compound, space group, case, functional, mean atomic volume [Å³ per atom]
SnCdCu2S2Se2, C2, -0.75% biaxial strain parallel to (001), r2SCAN+rVV10, 22